bcc Mo Σ5 (310)[001] symmetrical tilt grain boundary containing Ru, substitutional at Mo site, 6.37 solute atoms/nm² by r²SCAN + Landauer transport (remark: this method missed its lab check on pure metals' clean boundaries; may not be converged) → segregation-induced change in GB specific resistance 0.096 fΩ m², area-normalized resistance 0.764 fΩ m², mean electron reflection probability 48.4 %, Landauer conductance per unit area 0.6333 ×10¹⁵ S/m²
O at the Σ27 (115)[1-10] symmetric tilt grain boundary in fcc Cu, interstitial, 3.01 solute atoms per nm² by LAK + Landauer transport (remark: the same calculation in r2SCAN missed its lab check on pure metals' clean boundaries; may depend on the cell's size; may not be converged) → segregation-induced change in GB specific resistance 0.242 fΩ m², area-normalized resistance 0.366 fΩ m², mean electron reflection probability 29.2 %, Landauer conductance per unit area 0.7975 ×10¹⁵ S/m²
Ta-doped (10-12)[1-210] symmetric tilt grain boundary in hcp Ru, substitutional at Ru site, 2.92 solute atoms/nm² by LAK + Landauer transport (remark: the same calculation in r2SCAN missed its lab check on pure metals' clean boundaries; may not be converged) → segregation-induced change in GB specific resistance -0.006 fΩ m², area-normalized resistance 0.544 fΩ m², mean electron reflection probability 48.7 %, Landauer conductance per unit area 0.8952 ×10¹⁵ S/m²